Calculated properties

| Formula | Symmetry | measured | Theory | Result |
|---|---|---|---|---|
| Na2MgCdAs2 | P-4m2 | - | mBJ | mh* (harmonic average over directions) 0.353 m0 |
| NbY6O12 | R-3, No. 148 | - | MACE-MPA-0 (machine-learned potential) | lowest optical phonon frequency at Γ (imaginary shown as negative) 102.6 1/cm |
| alpha-tungstic oxide | P4/nmm, No. 129 | WO3 (P21/c): band gap 2.7 eV (n-type) | HSEsol | calculated energy band gap 1.71 eV |
| Fe2La2Si2C | C2/m, No. 12 | - | DFT-HSE06 | E_f -0.24 eV per atom |